Simulation summary

With r²SCAN ΔSCF on r²SCAN+rVV10 geometries, we obtain for a surface Ir atom (bonded to H and 9 Ir; level with the adsorbate-free surface's top heavy atom; one of 4 alike) beside reacted GeH4 (split into GeH (on Ir) and 3 × H (on Ir)) on bare Ir(111) surface (surface concentration Γ = 0.98 nm⁻²) (remark: its lab check passed, but had no case like this; other products may be lower) a BE(Ir 4f7/2) relative to the Fermi edge with single-line experimental calibration of 60.35 eV, an Ir 4f7/2 relative binding energy (substrate line set to zero) of -0.46 eV, an initial-state contribution to the Ir 4f7/2 core-level shift relative to the substrate peak of -0.45 eV and a ΔBE_final(Ir 4f7/2) vs. substrate peak of -0.01 eV.